* HfAl$_2$Si (I4/mmm, tetragonal): r2SCAN meta-GGA phonon-limited resistivity at 300 K 20.6 μΩ cm
* ZrNi2Sn (P63/mmc): GGA-PBEsol phonon-limited resistivity at 300 K 33.1 μΩ cm
* Sc3RuAl3Sn2 (P-62m): r2SCAN meta-GGA (remark: doubtful) phonon-limited resistivity at 300 K 74.2 μΩ cm
* Ti$_3$GaAl$_2$ (Cmmm, orthorhombic): r2SCAN meta-GGA phonon-limited resistivity at 300 K 17.3 μΩ cm